First-principles data

monoclinic Sb2IBrF4 (Pm) by r2SCAN+rVV10 => density 4.60 g/cm³, energy above competing phases 48 meV/atom, cohesive energy 3.31 eV/atom
monoclinic Pb2HgO2Br2 (C2/m) by DFT-r2SCAN => electronic permittivity 5.47
monoclinic SnGeS3 (Cc) by DD-r2SCANH with spin-orbit coupling => excess of the least direct gap over the band gap by DD-r2SCANH 0.00 eV
tetragonal NaAcBi2Te (P4/nmm) by rev-vdW-DF2 => volume 32.2 Å³/atom
orthorhombic CsAuP (Cmce) by r2SCAN+rVV10 => volume 30.1 Å³/atom
cubic LiSc (Pm-3m) by r2SCAN+rVV10 => volume 21.2 Å³/atom
orthorhombic RbLiO (Pnma) by r2SCAN+U => net moment 0.00 μB/atom
1T-ZrSe2 by DFT-r2SCAN => electronic permittivity by r2SCAN 9.79
cubic CsInBr3 (Fm-3m), gap: HSE06, wavelength: 589, thickness: 500 by an independent-particle absorption spectrum (r2SCAN+rVV10, shifted to HSE06's gap) => calculated height of the onset of absorption above the band gap 0.75 eV, spread of the onset of absorption between polarisations 0.00 eV, absorption coefficient at 589 nm 36.17 per μm, limiting solar efficiency of a film 500 nm thick 13.1 %, refractive index at 589 nm 1.38, birefringence at 589 nm 0.000
orthorhombic Na2ZnS2 (Ibam) by r2SCAN+rVV10 with independent particles and HSE06's gap, where absorption reaches 1 per μm => photon energy at which absorption reaches 1 per μm 3.68 eV
CaMgNi4 (F-43m) by DFT-r2SCAN => density 5.93 g/cm³, energy above competing phases 7 meV/atom, cohesive energy 3.87 eV/atom, states at Fermi level 0.71 per eV per atom
AlO(OH) (Pmn21) by optB86b-vdW => net moment 0.00 μB/atom
monoclinic NaSbS2 (C2/c) by DFT-r2SCAN => electron mass in the lightest direction 0.24 mₑ, electron mass in the heaviest direction 6.30 mₑ, density-of-states mass of the electrons 1.86 mₑ, electrons' distance to the next band at their edge 0.09 eV, electrons' least distance to the next band, among the states near their edge 0.00 eV, distance from the electrons' edge to the other spin's 0.00 eV
tetragonal ZrGeO4 (I4_1/a) by DFT-HSE06 => calculated least direct gap 5.93 eV
orthorhombic Ca2HgAs2 (Cmc2_1) by DFT-HSE06 => calculated band gap 0.88 eV
Th2O3Te (P4/nmm) by DFT-HSE06 => calculated band gap 1.80 eV
orthorhombic LaScSe3 (Pnma) by DFT-r2SCAN => density 5.38 g/cm³, energy above competing phases -10 meV/atom, cohesive energy 5.29 eV/atom
BaF2 (P-62m) by r2SCAN, of the electrons alone, at long wavelengths => refractive index 1.571, birefringence 0.013; vs measured: BaF2 (Fm-3m): refractive index = 1.46 (infrared window material)
orthorhombic LiCaPd (Pnma), wavelength: 633, thickness: 10 by DFT-PBEsol => chroma C* 4, share of sunlight that a flat surface absorbs 40 %, transmittance of daylight through a film 10 nm thick 37 %, width of the hyperbolic range of photon energy 0.00 eV, contrast of the reflectance between polarisations at 633 nm 7 points
cubic NaCaAu4 (F-43m) by DFT-PBEsol => logarithmic mean energy of the phonons that couple 8.1 meV, product of λ and the phonons' mean square energy 27 meV²
NaLi2Sb (Fm-3m), carriers: electrons by a thermal average over PBEsol's bands (fitted to HSE06's) => electrons' conductivity mass on HSE06's bands 0.275 mₑ
rhombohedral LiBiF6 (R-3) by DFT-r2SCAN => energy of formation -2.34 eV/atom
CsCl-type CaTl by DFT-r2SCAN => width of the hyperbolic range of photon energy 0.00 eV, chroma C* 19, lightness L* 85, redness a* 5, yellowness b* 18, least plasma energy over polarisations 6.68 eV
rhombohedral Ca2AsI (R-3m) by r2SCAN+rVV10 => hole mass in the heaviest direction 2.456 mₑ, holes' distance to the next band at their edge 0.00 eV, limited density-of-states mass of the electrons 1.11 mₑ